{"compound": "α-cristobalite SiO2(101) with 4.9 single silanols per nm²", "system": "reaction O-InMe2* + H → O-InMe* + CH4 (ligand's removal by a hydrogen atom; following O-H* + InMe3 → O-InMe2* + CH4; the grafted In is bonded to one O and one OH of the surface), 1.63 nm² cell", "method": "HSE06-D3(BJ)//r2SCAN+rVV10", "theoretical gap of the thin slab with its surface states (before the step) [eV]": 5.89, "highest occupied level of the slab (before the step, relative to vacuum) [eV]": -7.14, "lowest unoccupied level of the slab (before the step, relative to vacuum) [eV]": -1.25, "theoretical gap of the thin slab with its surface states (after the step, with any gaseous product gone) [eV]": 2.14, "highest occupied level of the slab (after the step, with any gaseous product gone, relative to vacuum) [eV]": -5.40, "lowest unoccupied level of the slab (after the step, with any gaseous product gone, relative to vacuum) [eV]": -3.26}
{"compound": "(110) face of InAs with no preadsorbed species", "system": "etch step PF3(g) → F (on 1 In) + PF2 (on 1 As) (PF3 breaking its P-F bond), simulation box with 1.57 nm² in-plane area", "method": "HSE06-D3(BJ)//r2SCAN+rVV10", "remark": "its k-points omit Γ, so the gap may be too wide", "theoretical gap of the thin slab with its surface states (before the step) [eV]": 1.99, "highest occupied level of the slab (before the step, relative to vacuum) [eV]": -5.54, "lowest unoccupied level of the slab (before the step, relative to vacuum) [eV]": -3.55, "theoretical gap of the thin slab with its surface states (with the products adsorbed) [eV]": 2.01}
{"compound": "Br/Si(100)-(2×1) with Br-Si-Si-Br dimers", "system": "etch step (*Si)2(*SiBr)SiBr + HF(g) → (*Si)2SiBrF + *SiHBr (HF breaking the Si-Si dimer bond), simulation box with 1.18 nm² in-plane area", "method": "HSE06-D3(BJ)//r2SCAN+rVV10", "remark": "its k-points omit Γ, so the gap may be too wide", "theoretical gap of the thin slab with its surface states (before the step) [eV]": 1.93, "highest occupied level of the slab (before the step, relative to vacuum) [eV]": -6.26, "lowest unoccupied level of the slab (before the step, relative to vacuum) [eV]": -4.33, "theoretical gap of the thin slab with its surface states (at the transition state) [eV]": 1.97, "theoretical gap of the thin slab with its surface states (with the products adsorbed) [eV]": 1.96}
{"compound": "clean Si(001)-2×1, strained by +3.0% in its plane", "system": "neutral C atom on Si's site, simulation box cross-sectional area: 2.51 nm2", "method": "HSE06-D3(BJ)//r2SCAN+rVV10", "remark": "a bare dimer is flat rather than buckled in some state; its electronic state is in doubt; its k-points omit Γ, so the gap may be too wide; on this stretched face a flat dimer may be lower", "theoretical gap of the thin slab with its surface states (with C in the top atomic layer) [eV]": 0.57, "highest occupied level of the slab (with C in the top atomic layer, relative to vacuum) [eV]": -5.20, "lowest unoccupied level of the slab (with C in the top atomic layer, relative to vacuum) [eV]": -4.63, "theoretical gap of the thin slab with its surface states (with C in the second atomic layer) [eV]": 0.55, "highest occupied level of the slab (with C in the second atomic layer, relative to vacuum) [eV]": -5.21, "lowest unoccupied level of the slab (with C in the second atomic layer, relative to vacuum) [eV]": -4.65}